PET-MAD-S 1.6 (machine-learned potential) gives Zn3PAs (space group Cmme) a lowest zone-centre optic mode frequency (negative when imaginary) of -44.09 cm-1.